* Hf9Re4O3 (space group P63/mmc): DFT-r2SCAN unit cell dimension a 8.406 Å, unit-cell parameter c 8.485 Å
* UPTe (space group I4/mmm), Se atom occupying a P lattice site (Se_P), 1 in 10: DFT-PBEsol unit cell dimension a 4.034 Å, unit-cell parameter c 16.51 Å, avg. dopant–NN distance (8 neighbors) 2.915 Å, change in average atomic volume 1.048 %